WC gives PtNi3GeSi3 in No. 6 ((010)-plane biaxial strain: +3%) a density of states within about 0.2 eV of the Fermi level of 0.349 states/eV per atom.